DFT results

| formula | symmetry | system | theory | remark | result |
|---|---|---|---|---|---|
| Ni2CdPb | P-6m2 | - | GGA-PBE | - | DOS near EF (about ±0.4 eV) 0.570 states/eV per atom |
| hexagonal V5Si3 | - | - | r²SCAN | - | DOS near EF (about ±0.4 eV) 0.705 states/eV per atom; spin polarization around the Fermi energy 8.84 %; highest spin moment of any atom 0.728 Bohr magnetons |
| cubic Laves phase CaNi2 | - | Mn_Ni defect, 25% Mn substitution | GGA-PBE | - | DOS near EF (about ±0.4 eV) 0.636 states/eV per atom; spin polarization around the Fermi energy -13.70 %; total magnetization of the cell 3.983 Bohr magnetons; highest spin moment of any atom 3.284 Bohr magnetons |
| LiCoAs | P4/nmm | neutral Co vacancy, 24-atom cell | GGA-PBEsol | doubtful | DOS near EF (about ±0.4 eV) 0.583 states/eV per atom |